DFT results

Ca3MgSi2 (P2_1/m) | r²SCAN+rVV10 | ΔE_f -0.5 eV/atom
RbInZrBr6 (R3) | r²SCAN+rVV10 | ΔE_f -1.5 eV/atom
Sr4Ga3Al3O12Te (P-43n) | DFT-r2SCAN | ΔE_f -2.8 eV/atom
TlNbS2 (P-6m2) | r²SCAN+rVV10 | ΔE_f -1.1 eV/atom
RbYTe2 (P6_3/mmc) | r²SCAN+rVV10 | ΔE_f -1.7 eV/atom
Rb5Hf2Cl13 (C2/m) | DFT-r2SCAN | ΔE_f -2.3 eV/atom
CaSnSe2 (R-3m) | DFT-r2SCAN | ΔE_f -1.3 eV/atom
Sr2Hg (I4/mmm) | r²SCAN+rVV10 | ΔE_f -0.4 eV/atom
brucite-type Ni(OH)2 | DFT-r2SCAN | ΔE_f -1.1 eV/atom; vs expt.: formation enthalpy -529.7 kJ/mol (298 K)
LaCuSi (P-6m2) | DFT-r2SCAN | ΔE_f -0.7 eV/atom
Cu3Ga3Se4Br4 (I222) | r²SCAN+D4 | ΔE_f -0.6 eV/atom
CaSiF6 (R-3) | DFT-r2SCAN | ΔE_f -3.8 eV/atom; vs expt.: CaSiF6 (tetragonal): formation enthalpy -2824 kJ/mol (298.15 K)
Ca2Zn2Br (P6_3/mmc) | r²SCAN+rVV10 | ΔE_f -0.9 eV/atom
CaZn2AsP (Pnma) | DFT-r2SCAN | ΔE_f -0.7 eV/atom
Na3HSe (Pm-3m) | r²SCAN+rVV10 | ΔE_f -0.9 eV/atom
CaBeSiO4 (I-4) | r²SCAN+rVV10 | ΔE_f -3.2 eV/atom